According to r2SCAN, Li on Zn's site next to a vacancy of Zn in wurtzite ZnO (P63mc) has a lowest energy found at a separation of 4.56 Å relative to the nearest-neighbor pair (charge state -3) of -0.30 eV. According to r2SCAN with HSE06 band edges, the La_Ba defect in double perovskite Ba2O6SbY (Fm-3m, No. 225) has a FWHM at 300 K of the luminescence from hole capture by a centre of charge -1 of 0.73 eV. At the r2SCAN level, orthorhombic CCa4N4(101) (Pnma, No. 62) (Ca-terminated, with N, N (out of CN), Ca, C (out of CN) and N beneath, from the bulk band edges) shows an electron affinity (EA) of 0.64 eV. According to r2SCAN+U, monoclinic Ca2O8V3(31-1) (C2/m, No. 12) (terminated by 2 O, with VO beneath, from the bulk band edges) has an E_vac − E_VBM of 5.10 eV. According to r2SCAN+rVV10, the (11-20) surface of Mg3In2Se6 (R3) (ending in Se (out of MgSe) over Mg2Se (out of Mg2Se2) and In2Se3, from the bulk band edges) has an electron affinity (EA) of 4.49 eV. At the HSE06 level, B_Ga-Vac_Ga in cubic AsGa (remark: B_Ga–v_Ga can rearrange into a lower defect; v_Ga can rearrange into a lower defect) shows a complex binding energy (positive = bound) for B_Ga^× + Vac_Ga^× ⇌ (B_Ga–Vac_Ga)^× of 0.09 eV, a complex binding energy (positive = bound) for B_Ga^× + Vac_Ga′ ⇌ (B_Ga–Vac_Ga)′ of 0.09 eV, a complex binding energy (positive = bound) for B_Ga^× + Vac_Ga′′ ⇌ (B_Ga–Vac_Ga)′′ of 0.09 eV and a complex binding energy (positive = bound) for B_Ga^× + Vac_Ga′′′ ⇌ (B_Ga–Vac_Ga)′′′ of 0.02 eV. At the DD-RSH-CAM level, In on Hg's site in cinnabar (HgS) (P3221) (remark: further charges may be stable) shows a (+/-) charge transition level above the VBM of 2.23 eV and a (+/-) charge transition level below the CBM of 0.12 eV. At the r2SCAN with HSE06 band edges level, the Al_Hf defect in orthorhombic Ca2HfO4 (Pbam, No. 55) shows an emission linewidth at 300 K for electron capture by the 0 charge state of 0.76 eV. At the r2SCAN level, the (111) surface of Fe2TiSi (Fm-3m) (ending in Ti over Fe, from the bulk band edges) shows an electron affinity (EA) of 2.50 eV. At the r2SCAN+U level, the (001) surface of wolframite-type NiMoO4 (P2/c) (ending in O over O) shows a theoretical band gap at the surface of 2.34 eV. According to HSE06, the (010) surface of Rb2AgVS4 (Fddd) (ending in 2 S over Rb2AgV, from the bulk band edges) has an E_vac − E_VBM of 5.70 eV. At the HSE06 level, F_O-Hf_Ge in alpha-quartz GeO2 shows a complex binding energy (positive = bound) for F_O^• + Hf_Ge^× ⇌ (F_O–Hf_Ge)^• of 0.49 eV.